- Cl atom adsorbed on Mo(110) at a N precoverage of 8.0 nm⁻², 1.12 nm² of surface per periodic cell: rev-vdW-DF2 (remark: this method missed its lab check on clean surfaces) surface binding energy of the adsorbate, E_b (negative if bound) -3.42 eV, adsorption energy relative to that on the clean surface (positive = destabilized) 1.01 eV
- MeOH adsorbed on bare Si(100), with buckled dimers (p(2×2)), adsorbed without dissociation, 0.85/nm²: HSE06-D3//r²SCAN+rVV10 (remark: the same calculation in r2SCAN+rVV10 missed its lab check) adsorption energy, negative when adsorption is favourable -1.16 eV
- AlMe2(OiPr) adsorbed on bare Ti(0001), adsorbed without dissociation, 0.84/nm²: r²SCAN+rVV10 (remark: this method missed its lab check; the slab's magnetism is unchecked; the slab's magnetism is probably much exaggerated; counts from the monomer, though the vapour can be largely dimers; at best metastable, as a reacted form is lower in r2SCAN+rVV10) adsorption energy, negative when adsorption is favourable -2.77 eV
- BF3 adsorption complex on clean Rh(111), adsorbed without dissociation, 1.01/nm²: rev-vdW-DF2 (remark: the same calculation in r2SCAN+rVV10 missed its lab check) adsorption energy, negative when adsorption is favourable -0.21 eV